DFT results

compound	space group	case	functional	remark	surface energy γ [J/m2]
(101)-oriented tetragonal Ti2Ge surface	I4/mcm	7.8 Å film	LDA	doubtful: it includes the strain energy of another functional's geometry	2.2
(101)-oriented tetragonal Nb4MoGe3 surface	I4/mcm	11.3 Å film	HISS	doubtful: it includes the strain energy of another functional's geometry	2.1
Ta8Nb	I4/mmm	(110) surface, 7.0 Å film	HSE06	doubtful: it includes the strain energy of another functional's geometry	2.7
(010)-oriented cation-ordered orthorhombic ZnTiN2 surface	-	16.2 Å film	PBEsol	-	1.7
(001)-oriented tetragonal LaRhBN surface	P4/nmm	7.5 Å film	MS0	doubtful: it includes the strain energy of another functional's geometry	0.9
Zr3NbC2N2	R-3m	(11-20) surface, 6.4 Å film	r2SCAN+SOC	doubtful: it includes the strain energy of another functional's geometry	3.1
(001)-oriented cubic CoPSe surface	P213	8.3 Å film	LDA	doubtful: it includes the strain energy of another functional's geometry	1.3
(110)-oriented cubic KSrRhH6 surface	F-43m	10.8 Å film	HISS	doubtful: it includes the strain energy of another functional's geometry	0.4
(010)-oriented orthorhombic La2In surface	Pnma	11.1 Å film	PBEsol	-	0.8
(100)-oriented orthorhombic Ca2Ni2Zn surface	Immm	4.1 Å film	PET-OMat-S (machine-learned potential)	-	0.8
(110)-oriented tetragonal NbAlC surface	P4/nmm	8.9 Å film	HSE06	doubtful: it includes the strain energy of another functional's geometry	1.3
Ba4SSe3	R-3m	(11-20) surface, 4.6 Å film	PBEsol	-	0.5
(110)-oriented rocksalt PbPo surface	-	9.3 Å film	r2SCAN+rVV10	-	0.4
(100)-oriented orthorhombic PdAu2Al6 surface	Immm	8.5 Å film	r2SCAN	-	1.4
Cs2CuMnCl6	I4/mmm	(100) surface, 3.6 Å film	SevenNet-0 (machine-learned potential)	-	0.1
MnBiSe2Br	Pnma	(010) surface, 8.0 Å film	PBEsol	not the ground state	0.4
(100)-oriented tetragonal Zr2Nb surface	P4/nmm	8.3 Å film	ADP (force field)	-	1.3
(11-20)-oriented trigonal BeCdSSe surface	P3m1	9.5 Å film	PBEsol+D3(BJ)	doubtful: it includes the strain energy of another functional's geometry	0.5
(100)-oriented tetragonal BaPtIn3 surface	P4/nmm	7.2 Å film	MACE-MPA-0 (machine-learned potential)	-	0.6
(0001)-oriented rhombohedral Pt3Te2 surface	R32	10.6 Å film	SCAN+rVV10	doubtful: it includes the strain energy of another functional's geometry	1.2
(101)-oriented tetragonal Cu2O surface	P43212	3.5 Å film	PBEsol	doubtful: the cells may differ in a second way, such as a distortion that only some of them made, so their differences needn't come from the stated change	0.5
BaCuO2	P3121	(10-10) surface, 6.5 Å film	HSE06	doubtful: it includes the strain energy of another functional's geometry	0.4
HfTi4C5	I4/mmm	(110) surface, 4.4 Å film	PBEsol	-	2.0
IrIn2O6	Pnnm	(001) surface, 13.1 Å film	HISS+SOC	doubtful: it includes the strain energy of another functional's geometry	1.7